When ordered Sn0.3Ge0.7 (R3m, #160) is calculated with r2SCAN+rVV10, the electronic DOS in a window of about ±0.2 eV centered on the Fermi energy is 0.094 states/eV per atom. When ZnGeNAs (P3m1, #156) (P = 5 GPa) is calculated with SCAN, the electronic DOS in a window of about ±0.2 eV centered on the Fermi energy is 0.486 states/eV per atom. When Co3NiCu3Zn (P-6m2, #187) is calculated with LDA (VWN), the electronic DOS in a window of about ±0.2 eV centered on the Fermi energy is 0.871 states/eV per atom, the spin polarization near the Fermi level is -54.07 % and the maximum atom-resolved spin moment is 1.461 μ_B. When TiMoN2 (P-6m2, #187) is calculated with DFT-PBEsol, the electronic DOS in a window of about ±0.2 eV centered on the Fermi energy is 0.343 states/eV per atom, the Fermi velocity averaged over the Fermi surface is 2.081 10⁵ m/s, the Hill shear modulus is 227.3 GPa, the Young's modulus (Voigt–Reuss–Hill average) is 554.9 GPa, the elastic stiffness c11 is 614.2 GPa and the elastic stiffness c12 is 205.2 GPa. When a sheet of MoReS2Te2 (uniaxially strained by +2.4% along a shortest lattice vector) is calculated with DFT-PBE, the electronic DOS in a window of about ±0.2 eV centered on the Fermi energy is 0.579 states/eV per atom. We ran DFT-PBE on HfTaC (P3m1, #156) (cell parameters taken from TiTaC) and found that its electronic DOS in a window of about ±0.2 eV centered on the Fermi energy is 0.804 states/eV per atom and its Fermi velocity averaged over the Fermi surface is 3.314 10⁵ m/s. We ran DFT-PBE on CsCl-type LiAg and found that its electronic DOS in a window of about ±0.2 eV centered on the Fermi energy is 0.285 states/eV per atom, its Hill shear modulus is 14.45 GPa, its Young's modulus (Voigt–Reuss–Hill average) is 38.87 GPa, its elastic stiffness c11 is 47.58 GPa, its elastic stiffness c12 is 38.95 GPa and its elastic stiffness c44 is 30.46 GPa. When ordered Zr0.5Ti0.5Si0.5Ge0.5 (Pm, #6) (+0.75% equibiaxial strain in (001)) is calculated with DFT-PBEsol, the electronic DOS in a window of about ±0.2 eV centered on the Fermi energy is 0.276 states/eV per atom, the energy relative to the unstrained structure is 1.186 meV per atom and the average in-plane normal stress (+ tensile, − compressive) is 1.887 GPa. When hexagonal NiSe (P63/mmc) (-2% biaxial strain in the (11-20) plane) is calculated with vdW-DF-cx, the electronic DOS in a window of about ±0.2 eV centered on the Fermi energy is 0.681 states/eV per atom, the energy relative to the unstrained structure is 6.243 meV per atom and the average in-plane normal stress (+ tensile, − compressive) is -3.217 GPa. When ordered HfNiGe0.5Si1.5 (Pm, #6) is calculated with RPBE, the electronic DOS in a window of about ±0.2 eV centered on the Fermi energy is 0.504 states/eV per atom. When BiPb (R-3m) is calculated with DFT-PBEsol (remark: doubtful), the electronic DOS in a window of about ±0.2 eV centered on the Fermi energy is 0.676 states/eV per atom. We ran DFT (LDA) on tetragonal Nb4N3 (+3% (001) biaxial strain, out-of-plane dimension fixed) and found that its electronic DOS in a window of about ±0.2 eV centered on the Fermi energy is 0.437 states/eV per atom. We ran AM05 on LaZrCoAu (Amm2, #38) and found that its electronic DOS in a window of about ±0.2 eV centered on the Fermi energy is 0.877 states/eV per atom and its Fermi velocity averaged over the Fermi surface is 3.254 10⁵ m/s. When Ru3Ni (Pmmm) (at 5 GPa) is calculated with DFT-PBEsol, the electronic DOS in a window of about ±0.2 eV centered on the Fermi energy is 1.180 states/eV per atom and the Fermi velocity averaged over the Fermi surface is 3.844 10⁵ m/s. We ran rVV10 on WSnS4 (P3m1) and found that its electronic DOS in a window of about ±0.2 eV centered on the Fermi energy is 0.262 states/eV per atom. We ran PBE+D3 on C15 RbBi2 (cell parameters taken from CsBi2) (remark: doubtful) and found that its electronic DOS in a window of about ±0.2 eV centered on the Fermi energy is 0.675 states/eV per atom. We ran DFT-PBE on Ba2RuTaO6 (P4/mmm) (+3% biaxial strain in the (001) plane) and found that its electronic DOS in a window of about ±0.2 eV centered on the Fermi energy is 0.296 states/eV per atom, its spin polarization near the Fermi level is -48.66 %, its maximum atom-resolved spin moment is 0.940 μ_B, its energy relative to the unstrained structure is 24.49 meV per atom and its average in-plane normal stress (+ tensile, − compressive) is 9.360 GPa. When a sheet of NbSSe (biaxially strained in plane by -0.75%) is calculated with DFT-PBE, the electronic DOS in a window of about ±0.2 eV centered on the Fermi energy is 0.913 states/eV per atom, the energy relative to the unstrained structure is 1.952 meV per atom and the average in-plane stress (tensile positive) is -1.022 N/m. We ran DFT-PBEsol on HfTi2NbN4 (Pmm2) (at 1.5 GPa) and found that its electronic DOS in a window of about ±0.2 eV centered on the Fermi energy is 0.380 states/eV per atom. We ran DFT-PBEsol on Pr3InN (Pm-3m, #221) and found that its electronic DOS in a window of about ±0.2 eV centered on the Fermi energy is 4.907 states/eV per atom, its spin polarization near the Fermi level is 87.82 % and its maximum atom-resolved spin moment is 1.983 μ_B. We ran revTPSS on WNbSiGe (Pmm2, #25) and found that its electronic DOS in a window of about ±0.2 eV centered on the Fermi energy is 0.521 states/eV per atom. When Ta2PSbS2 (Cm, #8) is calculated with DFT-PBE, the electronic DOS in a window of about ±0.2 eV centered on the Fermi energy is 0.339 states/eV per atom. When Co2PtCu (Cm, #8) is calculated with DFT-PBEsol, the electronic DOS in a window of about ±0.2 eV centered on the Fermi energy is 1.115 states/eV per atom, the Fermi velocity averaged over the Fermi surface is 2.593 10⁵ m/s, the spin polarization near the Fermi level is -66.97 % and the maximum atom-resolved spin moment is 1.766 μ_B. We ran vdW-DF2 on FeCo2 (R3m, #160) (+3% (10-10) biaxial strain, out-of-plane dimension fixed) and found that its electronic DOS in a window of about ±0.2 eV centered on the Fermi energy is 1.032 states/eV per atom, its spin polarization near the Fermi level is -60.62 % and its maximum atom-resolved spin moment is 2.778 μ_B. When Ir5Ni (P-6m2) is calculated with DFT-PBE, the electronic DOS in a window of about ±0.2 eV centered on the Fermi energy is 1.347 states/eV per atom. When ordered Zr0.5Ti0.5Si (Pmmm, #47) (P = 16 GPa) is calculated with DFT-PBEsol, the electronic DOS in a window of about ±0.2 eV centered on the Fermi energy is 0.474 states/eV per atom and the Fermi velocity averaged over the Fermi surface is 5.305 10⁵ m/s. We ran DFT-PBEsol on titanium(III) nitride (cell parameters taken from HfN) and found that its electronic DOS in a window of about ±0.2 eV centered on the Fermi energy is 0.529 states/eV per atom, its Fermi velocity averaged over the Fermi surface is 5.962 10⁵ m/s, its Hill shear modulus is 107.8 GPa, its Young's modulus (Voigt–Reuss–Hill average) is 248.4 GPa, its elastic stiffness c11 is 221.3 GPa and its elastic stiffness c12 is 67.60 GPa. Measurements on unstrained TiN (NaCl type, Fm-3m) find a Young's modulus of 390 GPa. Measurements on unstrained TiN (cubic, Fm-3m) find a shear modulus of 192 GPa. We ran DFT-PBE on NiPt3GeSi3 (Pm) (-1.2% biaxial strain in the (010) plane) and found that its electronic DOS in a window of about ±0.2 eV centered on the Fermi energy is 0.294 states/eV per atom, its energy relative to the unstrained structure is 2.998 meV per atom and its average in-plane normal stress (+ tensile, − compressive) is -2.763 GPa. We ran DFT (LDA) on NbCo2Pt (P4/mmm, #123) and found that its electronic DOS in a window of about ±0.2 eV centered on the Fermi energy is 0.698 states/eV per atom, its Fermi velocity averaged over the Fermi surface is 2.724 10⁵ m/s, its spin polarization near the Fermi level is -15.04 % and its maximum atom-resolved spin moment is 0.343 μ_B. We ran DFT-PBE on ordered TaAs0.5P0.5 (Imm2, #44) and found that its electronic DOS in a window of about ±0.2 eV centered on the Fermi energy is 0.140 states/eV per atom. When B1 aluminium arsenide is calculated with DFT-PBEsol, the electronic DOS in a window of about ±0.2 eV centered on the Fermi energy is 0.396 states/eV per atom, the Fermi velocity averaged over the Fermi surface is 7.587 10⁵ m/s and the ΔE (vs. Pa-3 phase) is 77.38 meV per atom. We ran revPBE on Ir2Cu (I4/mcm, #140) and found that its electronic DOS in a window of about ±0.2 eV centered on the Fermi energy is 1.363 states/eV per atom.